Simulation summary

With DFT-PBEsol, we obtain for rhombohedral N4NbTi3 in R-3m (biaxially strained by +1.5% in the (0001) plane) a strain along the (0001) plane normal of -1.201 %.

With PBE+D3(BJ), we obtain for Sn2S2SeTe in P3m1 (-0.75% biaxial strain in the (0001) plane) a strain along the (0001) plane normal of 0.639 %.

With DFT-PBEsol, we obtain for trigonal Cu2O4SnZn in P-3m1 (biaxially strained by -2.4% in the (0001) plane) a strain along the (0001) plane normal of 1.685 %.

With DFT-PBEsol, we obtain for 4H-BaO3Ru (biaxially strained by +1% in the (0001) plane) a strain along the (0001) plane normal of -0.618 %.

Calculations on α-GaPO4 in P3121 (+1.2% biaxial strain in the (0001) plane) with DFT-PBE yield a strain along the (0001) plane normal of -0.607 %.

Calculations on rhombohedral Bi2Ge3Te6 in R3m (biaxially strained by +0.8% in the (0001) plane) with rev-vdW-DF2 yield a strain along the (0001) plane normal of -0.790 %.

Calculations on rhombohedral ordered In1.5Al0.5O3 in R3 (biaxially strained by -0.8% in the (0001) plane) with DFT-PBE yield a strain along the (0001) plane normal of 0.698 %.

With rev-vdW-DF2, we obtain for rhombohedral AuFeOS in R3m (biaxially strained by -1.2% in the (0001) plane) a strain along the (0001) plane normal of 1.218 %.

Calculations on rhombohedral ordered Mg0.2Zn0.8O in R3m (biaxially strained by +1% in the (0001) plane) with DFT-PBEsol yield a strain along the (0001) plane normal of -0.821 %.

Calculations on TaNb2CN2 in P3m1 (+1% biaxial strain in the (0001) plane) with DFT-PBEsol yield a strain along the (0001) plane normal of -0.317 %.

Calculations on trigonal ordered In0.5Ga0.5S0.5Se0.5 in P3m1 (biaxially strained by +1.5% in the (0001) plane) with PBE+D3(BJ) yield a strain along the (0001) plane normal of -0.880 %.

Calculations on LiAsO3 in R-3c (+0.5% biaxial strain in the (0001) plane) with DFT-PBEsol yield a strain along the (0001) plane normal of -0.138 %.